DFT results

r2SCAN+rVV10 gives Ga2SiF6 (Fm-3m) a mean refractive index change per unit pressure of 20.71 10⁻³ per GPa, a max. stress optical coefficient (SOC) of 14.74 per TPa, a largest longitudinal-mode acousto-optic figure of merit of 17.83 10⁻¹⁵ s³/kg and a Brillouin figure (n⁷p²/ρv)_max of 204 10⁻⁹ m² s/kg.

r2SCAN+rVV10 predicts that CsCl-type ammonium chloride (P-43m) has a mean refractive index change per unit pressure of 14.68 10⁻³ per GPa, a max. stress optical coefficient (SOC) of 7.5 per TPa, a largest longitudinal-mode acousto-optic figure of merit of 3.80 10⁻¹⁵ s³/kg and a Brillouin figure (n⁷p²/ρv)_max of 187.4 10⁻⁹ m² s/kg.

r2SCAN+rVV10 predicts that CuRaSF (P4/nmm) has a mean refractive index change per unit pressure of 4.70 10⁻³ per GPa, a max. stress optical coefficient (SOC) of 15.8 per TPa, a largest longitudinal-mode acousto-optic figure of merit of 3.83 10⁻¹⁵ s³/kg and a Brillouin figure (n⁷p²/ρv)_max of 118.5 10⁻⁹ m² s/kg.

r2SCAN+rVV10 predicts that α-magnesium hydride has a mean refractive index change per unit pressure of 1.88 10⁻³ per GPa, a max. stress optical coefficient (SOC) of 4.06 per TPa, a largest longitudinal-mode acousto-optic figure of merit of 0.44 10⁻¹⁵ s³/kg and a Brillouin figure (n⁷p²/ρv)_max of 65.0 10⁻⁹ m² s/kg.

r2SCAN gives rocksalt cesium hydride a mean refractive index change per unit pressure of 46.19 10⁻³ per GPa, a max. stress optical coefficient (SOC) of 19.92 per TPa, a largest longitudinal-mode acousto-optic figure of merit of 32.26 10⁻¹⁵ s³/kg and a Brillouin figure (n⁷p²/ρv)_max of 279.7 10⁻⁹ m² s/kg.

r2SCAN+rVV10 gives RbCl3 (Pnnm) a mean refractive index change per unit pressure of 66.72 10⁻³ per GPa, a max. stress optical coefficient (SOC) of 143.5 per TPa, a largest longitudinal-mode acousto-optic figure of merit of 178.44 10⁻¹⁵ s³/kg and a Brillouin figure (n⁷p²/ρv)_max of 1481.5 10⁻⁹ m² s/kg.

r2SCAN+rVV10 gives MgKP (P4/nmm) a mean refractive index change per unit pressure of -3.37 10⁻³ per GPa, a max. stress optical coefficient (SOC) of 15.3 per TPa, a largest longitudinal-mode acousto-optic figure of merit of 6.09 10⁻¹⁵ s³/kg and a Brillouin figure (n⁷p²/ρv)_max of 43.0 10⁻⁹ m² s/kg.

r2SCAN+rVV10 predicts that InOHF2 (Pnma) has a mean refractive index change per unit pressure of 4.96 10⁻³ per GPa, a max. stress optical coefficient (SOC) of 8.52 per TPa, a largest longitudinal-mode acousto-optic figure of merit of 3.10 10⁻¹⁵ s³/kg and a Brillouin figure (n⁷p²/ρv)_max of 76.4 10⁻⁹ m² s/kg.

r2SCAN+rVV10 gives NaBrF4 (sodium tetrafluorobromate) (I4/mcm) a mean refractive index change per unit pressure of 11.58 10⁻³ per GPa, a max. stress optical coefficient (SOC) of 15.4 per TPa, a largest longitudinal-mode acousto-optic figure of merit of 5.76 10⁻¹⁵ s³/kg and a Brillouin figure (n⁷p²/ρv)_max of 137.8 10⁻⁹ m² s/kg.

r2SCAN+rVV10 gives CsVO3 (cesium metavanadate) (Pbcm) a mean refractive index change per unit pressure of 24.33 10⁻³ per GPa, a max. stress optical coefficient (SOC) of 8.86 per TPa, a largest longitudinal-mode acousto-optic figure of merit of 31.5 10⁻¹⁵ s³/kg and a Brillouin figure (n⁷p²/ρv)_max of 440.3 10⁻⁹ m² s/kg.

r2SCAN+rVV10 gives HgCsIBr2 (Pmm2) a mean refractive index change per unit pressure of 64.37 10⁻³ per GPa, a max. stress optical coefficient (SOC) of 88.2 per TPa, a largest longitudinal-mode acousto-optic figure of merit of 192.21 10⁻¹⁵ s³/kg and a Brillouin figure (n⁷p²/ρv)_max of 1691.8 10⁻⁹ m² s/kg.

r2SCAN+rVV10 predicts that LiCsBr2 (P4/nmm) has a mean refractive index change per unit pressure of 27.69 10⁻³ per GPa, a max. stress optical coefficient (SOC) of 29.3 per TPa, a largest longitudinal-mode acousto-optic figure of merit of 24.14 10⁻¹⁵ s³/kg and a Brillouin figure (n⁷p²/ρv)_max of 252.3 10⁻⁹ m² s/kg.

r2SCAN+rVV10 gives Ba2NH (barium nitride hydride) (R-3m) a mean refractive index change per unit pressure of 30.47 10⁻³ per GPa, a max. stress optical coefficient (SOC) of 69.08 per TPa, a largest longitudinal-mode acousto-optic figure of merit of 72.12 10⁻¹⁵ s³/kg and a Brillouin figure (n⁷p²/ρv)_max of 3686 10⁻⁹ m² s/kg.

r2SCAN+rVV10 predicts that Mg2K3Cl7 (I4/mmm) has a mean refractive index change per unit pressure of 11.35 10⁻³ per GPa, a max. stress optical coefficient (SOC) of 3.26 per TPa, a largest longitudinal-mode acousto-optic figure of merit of 2.66 10⁻¹⁵ s³/kg and a Brillouin figure (n⁷p²/ρv)_max of 102 10⁻⁹ m² s/kg.

r2SCAN+rVV10 predicts that Ag2Rb2SeS (Amm2) has a mean refractive index change per unit pressure of 39.41 10⁻³ per GPa, a largest longitudinal-mode acousto-optic figure of merit of 53.57 10⁻¹⁵ s³/kg and a Brillouin figure (n⁷p²/ρv)_max of 694.6 10⁻⁹ m² s/kg.

r2SCAN+rVV10 predicts that BaAuSeF (Cmme) has a mean refractive index change per unit pressure of 18.42 10⁻³ per GPa, a max. stress optical coefficient (SOC) of 49.04 per TPa, a largest longitudinal-mode acousto-optic figure of merit of 142.95 10⁻¹⁵ s³/kg and a Brillouin figure (n⁷p²/ρv)_max of 1332 10⁻⁹ m² s/kg.

r2SCAN+rVV10 gives Cu3Rb3As2 (R-3m) a mean refractive index change per unit pressure of 39.94 10⁻³ per GPa, a max. stress optical coefficient (SOC) of 88.1 per TPa, a largest longitudinal-mode acousto-optic figure of merit of 137.46 10⁻¹⁵ s³/kg and a Brillouin figure (n⁷p²/ρv)_max of 897.3 10⁻⁹ m² s/kg.

r2SCAN+rVV10 gives CsICl4 (C2/c) a mean refractive index change per unit pressure of 77.00 10⁻³ per GPa, a max. stress optical coefficient (SOC) of 51 per TPa, a largest longitudinal-mode acousto-optic figure of merit of 200.52 10⁻¹⁵ s³/kg and a Brillouin figure (n⁷p²/ρv)_max of 1535.2 10⁻⁹ m² s/kg.

r2SCAN+rVV10 gives Cs2GeCl4 (Fmm2) a mean refractive index change per unit pressure of 97.60 10⁻³ per GPa, a max. stress optical coefficient (SOC) of 98.9 per TPa, a largest longitudinal-mode acousto-optic figure of merit of 492.8 10⁻¹⁵ s³/kg and a Brillouin figure (n⁷p²/ρv)_max of 6414.1 10⁻⁹ m² s/kg.

r2SCAN+rVV10 predicts that Sr2PI (R-3m) has a mean refractive index change per unit pressure of 22.66 10⁻³ per GPa, a max. stress optical coefficient (SOC) of 7.33 per TPa and a largest longitudinal-mode acousto-optic figure of merit of 17.6 10⁻¹⁵ s³/kg.

r2SCAN+rVV10 predicts that AlLiK2P2 (Ibam) has a mean refractive index change per unit pressure of 2.02 10⁻³ per GPa, a max. stress optical coefficient (SOC) of 16.91 per TPa, a largest longitudinal-mode acousto-optic figure of merit of 4.00 10⁻¹⁵ s³/kg and a Brillouin figure (n⁷p²/ρv)_max of 211.1 10⁻⁹ m² s/kg.

r2SCAN+rVV10 predicts that Pb2Cs2O3 (I2_13) has a mean refractive index change per unit pressure of 32.75 10⁻³ per GPa, a max. stress optical coefficient (SOC) of 59.5 per TPa, a largest longitudinal-mode acousto-optic figure of merit of 71.02 10⁻¹⁵ s³/kg and a Brillouin figure (n⁷p²/ρv)_max of 453.8 10⁻⁹ m² s/kg.

r2SCAN+rVV10 predicts that AlBeBaI7 (P1) has a mean refractive index change per unit pressure of 85.70 10⁻³ per GPa, a largest longitudinal-mode acousto-optic figure of merit of 215.2 10⁻¹⁵ s³/kg and a Brillouin figure (n⁷p²/ρv)_max of 1162.4 10⁻⁹ m² s/kg.

r2SCAN+rVV10 predicts that Sr2H2IBr (P2_1/m) has a mean refractive index change per unit pressure of 37.08 10⁻³ per GPa, a max. stress optical coefficient (SOC) of 19.88 per TPa, a largest longitudinal-mode acousto-optic figure of merit of 67.6 10⁻¹⁵ s³/kg and a Brillouin figure (n⁷p²/ρv)_max of 426.9 10⁻⁹ m² s/kg.